At the r2SCAN with HSE06 band edges level, a Zn_Al center in Ga₇AlAs₈ (gallium aluminum arsenide) in F4̄3m, no. 216 (chemically ordered alloy) (remark: this method missed its lab check) shows a highest stable charge state of 0.00 e and a lowest value of q among the stable charge states of -1 e.
At the HSE06 ΔSCF level, a Hf atom (bonded to 6 O at 1.92 to 2.35 Å; 3.4 Å from the defect's centre; 1.2 Å into the monoclinic HfO2 from the interface) at an O vacancy (charge 0; 3.4 Å into the monoclinic HfO2 from the interface) in a stack of monoclinic HfO2(001) on amorphous SiO2 (remark: atoms' shifts narrowly missed their lab check; one small model of the interface; the frozen core made Hf's shifts 21% too large in test molecules) shows a Hf 4f core-level shift relative to the mean binding energy inside the defect-free monoclinic HfO₂ of -0.25 eV.
According to HSE06 on r2SCAN geometries, a Zn atom (bonded to 4 O; 3.37 Å from the defect) at an O vacancy (charge +2; the missing O was bonded to 1 In and 1 Ga; nearest metals In at 2.3 Å, Zn at 2.9 Å, Ga at 3.1 Å, In at 3.2 Å and In at 3.3 Å) in amorphous InGaZnO4 (cooled at 3 K/ps) (remark: such values missed their lab check; a learned potential made the glass; includes a lasting rearrangement of the glass) has a QCC C_Q for Zn-67 of -21.5 MHz.
At the HSE06 on r2SCAN geometries level, a Ga atom (bonded to 4 O; 3.93 Å from the defect) at interstitial H (charge -1; as a hydroxyl; nearest metals Ga at 2.5 Å, Ga at 2.6 Å, Ga at 2.9 Å, Ga at 3.2 Å and Ga at 3.2 Å) in Ga₂O₃ in the amorphous state (remark: such values missed their lab check; a learned potential made the glass; it may ionize in a larger cell; metals trap two of the electrons) shows a gallium-71 quadrupolar coupling C_Q of -18.7 MHz.
At the HSE06 on r2SCAN+rVV10 geometries level, monolayer AgLaP₂S₆ in the CuInP₂S₆ structure (relaxed from a polar start, dipole down) (remark: not checked against measurements; another form is lower than the polar one) shows a vertical electric polarisation P_2D (upwards taken as positive) of -2.43 pC/m and an electrostatic potential step ΔV (upper minus lower vacuum) of -0.274 V.
According to DLPNO-CCSD(T)/CBS//B3LYP-D4 plus ωB97M-V/SMD solvation, cleavage of Si-C in SiF₃-CH₂OH(aq) under acid hydrolysis by H₃O⁺, cluster model of an as-deposited or plasma-exposed low-k dielectric film (explicit solvation by 3 further H2O, 1 mol dm⁻³ etchant, by an associative mechanism) (remark: this method missed its lab check; probably too high, as the hydronium must stay beside the bond) has a ΔG‡(25 °C, largest rise from reactants or any earlier minimum) of 183.3 kJ mol⁻¹ and a log₁₀(k_TST/s⁻¹) per bond (25 °C, [etchant] = 1 M) of -19.3.
According to binary-encounter-Bethe (BEB) theory on G0W0 levels//ωB97X-D3(BJ), gaseous PbS (name: lead monosulfide) (remark: not checked against measurements; too low, as an outer core shell is left out) has a total electron-impact ionization cross section at 10 eV of 0.597 Å², a total electron-impact ionization cross section at 12 eV of 2.05 Å², a total electron-impact ionization cross section at 15 eV of 3.85 Å², a total electron-impact ionization cross section at 20 eV of 6.14 Å², a total electron-impact ionization cross section at 30 eV of 8.57 Å² and a total electron-impact ionization cross section at 50 eV of 9.52 Å².
According to PBEsol, HfO₂:(Y,V) in the polar Pca2₁ phase, on 6.25% and 6.25% of cation sites respectively (no applied stress, random alloy modelled by one Hf₂₈Y₂V₂O₆₄ SQS, single-domain, axis convention: 1 the longest axis, 3 parallel to P on the fluorite-referenced branch) (remark: not checked against measurements) has a piezoelectric strain coefficient d31 of -5.2 pm/V, a piezoelectric strain coefficient d32 of -2.3 pm/V, a piezoelectric strain coefficient d15 of 3.0 pm/V and a piezoelectric strain coefficient d24 of 8.6 pm/V.
According to rev-vdW-DF2, CH2 adsorbed on Ru(0001) precovered with 1.9 (MeCp) per nm² (1.59 nm² cell) (remark: this method missed its lab check on clean surfaces) has a formation energy ΔEf with respect to gaseous CH₄ and H₂ of 0.51 eV.
According to RPBE//r2SCAN+rVV10, the etch step (*NH)2(*O)SiF + HCl(g) → (*NH)(*O)SiClF + *NH2 (HCl breaking the Si-N back bond) on amorphous Si₂N₂O with surface concentrations [NH₂] = 1.7 nm⁻², [OH] = 3.4 nm⁻² and [NH] = 3.4 nm⁻² (Si center with initial d(Si–F) = 1.59 Å, d(Si–O) = 1.64 Å and d(Si–N) = 1.69, 1.71 Å, breaking the 1.71 Å bond, cell area 1.18 nm²) (remark: not checked against measurements; a proton is already shared or passed in the adsorbed state; one patch of a glass that a learned potential made; one site of one small amorphous model; the surface is metastable, as it has a lower form) has an energy change on adsorption of the intact reactant (negative if bound) of -0.43 eV.
According to PBEsol, wurtzite GaN with Ca on 8.33% of the cation sites and Hf on 8.33% of the cation sites ((0001) film at +2% biaxial strain, one quasi-random Ga40Ca4Hf4N48 cell, uniform polarization reversal through the layered hexagonal structure) (remark: not checked against measurements) has a ferroelectric switching energy barrier of 324.2 meV per formula unit, an E_reversed − E_initial (dopants fixed in place) of 10.6 meV per formula unit and a spontaneous polarization Ps (half the switched charge along c) of 114.9 μC/cm².
According to r2SCAN, Nb_Hf-Si_Hf in monoclinic HfO₂ in P2₁/c, no. 14 (spin state with total moment 2 μB for defect charge -1 and 1 μB for defect charge -2, metastable form of the defect at charge -2) (remark: from an extrapolated curve; such barriers missed their lab check, and real ones can be far lower) has a classical barrier for electron capture at charge state -1 (configuration-coordinate diagram) of 0.15 eV and an Eb (Marcus), electron capture, q = -1 of 0.16 eV.
At the r2SCAN+rVV10 level, the band of the C-C stretch of CH bonded to two C and Hf (mixed with the bend of CH bonded to two C and Hf; the higher in wavenumber of 2 such; 4 modes per cell) at the reacting site after the step O-H* + HfCp2Cl2 → O-Hf(C5H5)2Cl* + HCl on Q³ α-cristobalite SiO₂(101) surface (4.9 SiOH nm⁻²) (supercell cross-section 1.6 nm²) (remark: such values missed their lab check in r2SCAN+rVV10; the product may have lower forms) shows an ω_harm (lowest mode of the band) of 1391 cm^-1 and a highest harmonic frequency in the band of 1401 cm^-1.
According to r2SCAN, a Zn atom (neighbours O at 1.92, 1.95 and 2.06 Å; H at 1.59 Å; nearest metal Zn at 2.82 Å; 1.59 Å from the defect) at interstitial H (charge -1; as H on metal; nearest metals Zn at 1.6 Å, Zn at 1.7 Å, Ga at 2.5 Å, Zn at 2.9 Å and Zn at 2.9 Å) in amorphous oxide of Ga and Zn in the atomic ratio 1:2 (remark: not checked against measurements; a learned potential made the glass; usually not the lowest form at this charge; includes a lasting rearrangement of the glass; without the cell's charged background, about 0.2 eV higher per unit of positive charge; with the core hole its sign may differ) has a ΔEB(Zn 1s, initial state) with respect to the pristine-film Zn average of 0.07 eV and a Zn 1s binding energy shift in the initial-state approximation, relative to the same atom without the defect of 0.40 eV.
According to r2SCAN+rVV10, the removal of one surface atom as Si(g) on initially clean, unterminated 4H-SiC(112̄0) after adsorbing 14.9 nm⁻² of O (1.07 nm^2 surface supercell) (remark: not checked against measurements; a lower structure may exist; a rebuilt layer, which a real surface needn't reach; an upper bound) has a removal energy of the most easily removed site found, with surface species providing any ligands of 7.49 eV.
At the r2SCAN + T-matrix and Boltzmann transport level, a H_N center in β-Si₃N₄ in P6₃/m, no. 176 (Wyckoff 2c N site on the threefold axis, charge state -2, H displaced off the site like an interstitial next to a vacancy, without free-carrier scattering, defect density 1×10^20 cm^-3) (remark: this method missed its lab check on dopants that give free carriers; the defect's scattering is probably a little low; this method makes the pure crystal's conductivity far too high) shows an in-plane (⊥ c) lattice thermal conductivity at 300 K of 75.3 W/(m·K) and a lattice thermal conductivity along the c axis at 300 K of 143 W/(m·K).
At the PBEsol on r2SCAN+rVV10 geometries level, a shorted capacitor of wurtzite Al0.67Sc0.33N (0001) between Mo(110) electrodes (8 cation planes thick, ordered alloy with zigzag chains of the rarer cation, bcc Mo strained to fit the film, abrupt single-domain model, with Nb in place of the metal of the electrode's first plane at its top interface, polarized toward the top interface) (remark: not checked against measurements) shows an out-of-plane electric field in the film (negative when opposite to the polarization) of 1.6 MV/cm.
According to HSE06, a Si dangling bond (backed by two O and one Si) near the interface of SiO2 on Si(111) (1.4 Å into the amorphous SiO2 from interface 1, total charge -1, reaction: Si-H + H in a bond of the channel → bare Si + H2) (remark: one path at one site in one model; the bonds that change differ from those named; a lower spin state wasn't relaxed; this method missed its lab check) has an energy of the initial state relative to the neutral dangling bond alone, H2 in the gas and an electron at the conduction edge of Si of -0.73 eV, an energy of the transition state relative to the neutral dangling bond alone, H2 in the gas and an electron at the conduction edge of Si of 1.00 eV and an energy of the final state relative to the neutral dangling bond alone, H2 in the gas and an electron at the conduction edge of Si of 0.66 eV.
At the DD-PBE0 on r2SCAN geometries level, amorphous GeS₂ with one added Co atom (averaged over the lowest-energy site in each cell) (remark: not checked against measurements; a learned potential made the glass; the guest binds to a flaw of the glass in some cells) shows a transition level ε(2+/+) measured from the VBM of 0.45 eV, a transition level ε(+/0) measured from the VBM of 0.71 eV and a transition level ε(0/-) measured from the VBM of 1.94 eV.
At the HSE06 level, La on Hf's site next to a vacancy of O in HfZrO4 in Pc (an ordered alloy, in its lowest form at each charge) (remark: not checked against measurements) shows a relaxation volume ΔV_rel of the -1 charge state, Fermi energy at the valence band edge of 10.1 Å³, a V_rel (q = -1, EF = CBM) of 8.4 Å³, a biaxial strain coefficient of the formation energy ((001) plane, tensile strain positive) in charge state -1, Fermi energy at the valence-band maximum of -177 meV/% and a first derivative of the defect formation energy with respect to tensile strain, [100] uniaxial stress, q = -1, Fermi level pinned at the top of the valence band of -30 meV/%.
At the LAK on r2SCAN geometries level, an O atom (bonded to 3 Ga; 2.87 Å from the defect) at an O vacancy holding one H (charge +1; as H on metal; the missing O was bonded to 3 Ga; nearest metals Ga at 1.8 Å, Ga at 1.9 Å, Ga at 2.8 Å, Ga at 3.5 Å and Ga at 3.7 Å) in amorphous oxide of Ga and Zn in the atomic ratio 2:1 (remark: such values missed their lab check; a learned potential made the glass; includes a lasting rearrangement of the glass) shows a ¹⁷O NMR quadrupolar coupling parameter C_Q of 6.28 MHz.
At the LC-ωPBE-D3(BJ)/SMD//B3LYP-D4 level, the Ge(GeH₃)(OH)₂-GeH₃ + H₂SO₅ reaction in water (Ge–Ge bond oxidation, Ge cluster model) (3 extra explicit H2O, preassociated etchant at 1 mol/L, multistep oxidation) (remark: this method missed its lab check) shows a Gibbs free energy of the reactant complex relative to the separated reactants at 25 °C of -1.6 kJ mol⁻¹, a G(adduct intermediate) − G(separated reactants) at 25 °C of 23.0 kJ mol⁻¹, a Gibbs energy of the second transition state relative to the separated reactants (2 Ge-O bonds form, Ge-Ge breaks, O-O breaks and 2 H transfers, 25 °C) of 123.9 kJ/mol and a Gibbs free energy change from the separated reactants to the product complex at 25 °C of -396.5 kJ mol⁻¹.
According to r2SCAN, heavily doped InSb (F-43m) with 3.12% substitution of Sb by Te ([Te] = 4.5×10²⁰ cm⁻³) (periodic doping, neutral charge state, lattice vectors held at pristine r2SCAN+rVV10 values, SOC off) (remark: the same calculation in HSE06 missed its lab check; the sampled k-points may miss some valleys) has a Fermi energy referenced to the VBM of 1.048 eV, an increase in the optical absorption threshold energy of 1.015 eV, a m*e,opt of 0.184 m0 and an ωp (unscreened) of 1.84 eV.
At the HISS level, C on N's site with added H near the interface of Al2O3 on GaN(0001) (6.1 Å into the GaN from its (0001̄) nitrogen-face interface with Al₂O₃ (interface 2)) (remark: one site in one model; not checked against measurements) shows a passivation energy ΔE_pass w.r.t. molecular H₂ at EF − E_VBM = Eg/2 in GaN (< 0 if exothermic) of -0.27 eV.